DFT results

| compound | symmetry | case | functional | remark | surface energy γ [J m-2] | experiment |
|---|---|---|---|---|---|---|
| trigonal BaSi₂ | P3̄m1 | (112̄0) surface plane, film thickness 10.2 Å | DFT (PBE) | - | 0.45 | - |
| Si2C | C2221 | (010) surface, 3.7 Å film | DFT (PBE) | - | 0.94 | - |
| Sc5AlN6 | C2/m | (100) surface, 20.1 Å film | PET-OMAD-S (machine-learned potential) | - | 1.22 | - |
| orthorhombic SiO₂ | Pna2₁ | (100) surface plane, film thickness 5.1 Å | DFT (PBE) | - | 0.67 | SiO2 (phase not stated): mean surface energy 0.307 J/m² (silica) |
| rhombohedral Sn₂Si₃C₂Ge₃ | R3m | (112̄0) surface plane, film thickness 7.5 Å | r2SCAN meta-GGA | - | 0.67 | - |
| NaBiS2 | Fdd2 | (100) surface, 9.9 Å film | PBE+D3(BJ) | doubtful | 0.75 | - |
| Ru2GeSi | P21 | (100) surface, 4.8 Å film | r2SCAN meta-GGA | - | 1.81 | - |
| monoclinic HfLa₂BaO₆ | P2₁/c | (001) surface plane, film thickness 13.1 Å | WC | doubtful: it includes the strain energy of another functional's geometry | 1.20 | - |
| B1 LuN | - | (001) surface plane, film thickness 11.9 Å | PET-MAD-S 1.6 (machine-learned potential) | - | 1.53 | - |
| ZrGa2-type Al₂Ti | - | (100) surface plane, film thickness 7.9 Å | MACE-MPA-0 (machine-learned potential) | - | 1.69 | - |
| monoclinic SnAl₃Y₂Si | Cm | (010) surface plane, film thickness 8.2 Å | DFT (PBEsol) | - | 1.24 | - |
| CuPt-ordered In₂PAs | - | (112̄0) surface plane, film thickness 8.4 Å | revPBE | doubtful: it includes the strain energy of another functional's geometry | 0.39 | - |
| PdNiSi2 | Pmc21 | (010) surface, 11.7 Å film | PET-OMat-S (machine-learned potential) | - | 1.52 | - |
| tetragonal AlCuCoTi | P4mm | (110) surface plane, film thickness 4.0 Å | r2SCAN+rVV10 | doubtful: it includes the strain energy of another functional's geometry | 2.00 | - |
| rhombohedral Cu₃Au | R3̄m | (112̄0) surface plane, film thickness 4.0 Å | PET-OMat-S (machine-learned potential) | - | 1.32 | - |
| orthorhombic InScYN₃ | Imm2 | (010) surface plane, film thickness 9.5 Å | DFT (PBE) | - | 0.87 | - |